Calculated properties

TaIr3(110)/Gd3NbO7(100) stack, fit 2
functional: r2SCAN+rVV10
remark: this method failed a lab check: work of separation
interface separation energy: 2.35 J m-2

P21/c Ba3P14(010) on P63mc ZnO(10-10)
functional: r2SCAN+rVV10 with HSE06 band edges
ΔEv (film relative to the substrate): 1.66 eV
ΔEc (film relative to the substrate): 1.57 eV

CuInSe2(110)/cubic CdS(110) stack
functional: r2SCAN+rVV10
interface separation energy: 1.10 J m-2
minimum interfacial distance: 2.26 Å
interface dipole barrier: -0.00537 eV

ThOS(001)/CuInSe2(110) stack
functional: r2SCAN+rVV10
interface separation energy: 0.656 J m-2
minimum interfacial distance: 2.27 Å
interface dipole barrier: -0.0911 eV

GaSb/In0.5625Ga0.4375As0.875Sb0.125, strained to GaSb (001)
functional: HSE06 + SOC
ΔEc (second layer relative to the first layer): -0.797 eV
ΔEv (first layer relative to the second layer): 0.317 eV
calculated band gap of the first layer: 0.589 eV
calculated band gap of the second layer: 0.110 eV

Cu(111)/MgTa2O6(100) stack
functional: r2SCAN+rVV10
remark: this method failed a lab check: work of separation
interface separation energy: 0.726 J m-2

InGaSb2(100) [zincblende (110)]/YScO3(001) stack, fit 2
functional: r2SCAN+rVV10
interface separation energy: 0.766 J m-2
minimum interfacial distance: 1.94 Å
interface dipole barrier: 1.32 eV

Bi2GeO5(110)/TlI(111) heterointerface
functional: r2SCAN+rVV10 with HSE06 band edges
ΔEv (film relative to the substrate): -1.15 eV
ΔEc (film relative to the substrate): 0.131 eV

YCu5(10-10)/Sr4P2O(101) stack
functional: r2SCAN+rVV10
remark: this method failed a lab check: work of separation
interface separation energy: 1.40 J m-2

LaOCl on PtTe2
functional: r2SCAN+rVV10
interlayer binding energy per unit area: 11.6 meV/Å²
van der Waals gap: 3.54 Å
interfacial dipole step ΔV: -0.110 eV

2L-B2S2O9
functional: r2SCAN+rVV10
remark: this method failed a lab check: normal stiffness
normal stiffness Kn: 42.7 GPa/nm

GeS(100)/RbHoO2(10-11) stack, fit 4
functional: r2SCAN+rVV10
interface separation energy: 0.228 J m-2
minimum interfacial distance: 3.37 Å
interface dipole barrier: 1.26 eV

Pm-3m TiRe(110) on Pmmn Cu3Sn(021)
functional: r2SCAN+rVV10
interface separation energy: 3.38 J m-2
minimum interfacial distance: 2.54 Å
contact potential difference Φ(film) − Φ(substrate): 0.271 eV

Cu(001) coating on baddeleyite-type ZrO2(001)
functional: r2SCAN+rVV10 with HSE06 band edges
barrier height ΦBn: 1.18 eV
experimental value: Cu on ZrO2: Schottky barrier for electrons = 3.25 eV (ALD film on (100) Si, internal photoemission)

Pm-3m LiTl(100) on P4/mmm CoPt(001)
functional: r2SCAN+rVV10
interface separation energy: 2.67 J m-2
minimum interfacial distance: 2.47 Å
contact potential difference Φ(film) − Φ(substrate): -2.25 eV

ZrS2 monolayer/TaN(100) interface
functional: r2SCAN+rVV10 with HSE06 band edges
remark: the sheet didn't stay whole; this method failed a lab check: a barrier's change between two contacts, against spectra
barrier height ΦBn: 0.362 eV
barrier height ΦBp: 1.62 eV

AlTaO4(010)/CaF2(111) stack
functional: r2SCAN+rVV10
interface separation energy: 0.866 J m-2
minimum interfacial distance: 1.82 Å
interface dipole barrier: 1.29 eV

SrY2O4(100)/Li2CeN2(0001) stack
functional: r2SCAN+rVV10
interface separation energy: 1.39 J m-2
minimum interfacial distance: 1.80 Å
interface dipole barrier: -0.424 eV

InxGa1−xP (x = 0.5)/Ge, strained to GaAs (110)
functional: HSE06 + SOC
ΔEv (first layer relative to the second layer): -1.00 eV
calculated band gap of the first layer: 1.95 eV
calculated band gap of the second layer: 0.711 eV

SiGe(110)/SnSb2Te4(0001) heterointerface
functional: r2SCAN+rVV10 with HSE06 band edges
ΔEv (film relative to the substrate): 0.116 eV
ΔEc (film relative to the substrate): 0.906 eV

PrSF(001)/Si(100) heterointerface
functional: r2SCAN+rVV10 with HSE06 band edges
remark: 4f levels left out
ΔEv (film relative to the substrate): -1.75 eV
ΔEc (film relative to the substrate): -0.787 eV

K2O(111)/ThO2(111) heterointerface
functional: r2SCAN+rVV10 with HSE06 band edges
ΔEv (film relative to the substrate): 3.67 eV
ΔEc (film relative to the substrate): 0.853 eV

InSb(110)/BaAgSb(10-12) heterointerface
functional: r2SCAN+rVV10 with HSE06 band edges
ΔEv (film relative to the substrate): -0.226 eV
ΔEc (film relative to the substrate): -0.492 eV

VN(100)/AlF3(11-20) stack
functional: r2SCAN+rVV10
remark: this method failed a lab check: work of separation
interface separation energy: 0.721 J m-2

rhombohedral MoS2(0001)/Y2Si2O7(110) stack
functional: r2SCAN+rVV10
interface separation energy: 0.343 J m-2
minimum interfacial distance: 2.87 Å
interface dipole barrier: -0.0799 eV

R-3c Ba3W2O9(01-12) on F-43m InAs(110)
functional: r2SCAN+rVV10
interface separation energy: 0.540 J m-2
minimum interfacial distance: 2.24 Å
interface dipole barrier: -1.09 eV

Nb2O5(100)/SnO2(101) heterointerface
functional: r2SCAN+rVV10 with HSE06 band edges
ΔEv (film relative to the substrate): -0.00144 eV
ΔEc (film relative to the substrate): 1.25 eV

HgNi2S3 [P-3m1]
functional: r²SCAN
bulk modulus K: 67 GPa

MgO(100)/hexagonal CuAlO2(10-10) stack
functional: r2SCAN+rVV10
interface separation energy: 0.745 J m-2
minimum interfacial distance: 2.19 Å
interface dipole barrier: -0.198 eV

Mo2C(010)/cubic GaN(110)
functional: r2SCAN+rVV10 with HSE06 band edges
remark: this method failed a lab check: a barrier's change between two metals on one substrate
barrier height ΦBn: 0.802 eV
barrier height ΦBp: 2.20 eV

VN on In2AsP(001)
functional: r2SCAN with HSE06 band edges
remark: this method failed a lab check: a barrier's change between two contacts on one III–V crystal; this method failed a lab check: a barrier's change between two nitrides or other such compounds on Si or Ge
barrier height ΦBn: -0.110 eV
barrier height ΦBp: 0.861 eV

P63/mmc RhTe(10-10) on Pnma Ca3SiO(100)
functional: r2SCAN+rVV10
minimum interfacial distance: 2.72 Å
interface dipole barrier: 2.62 eV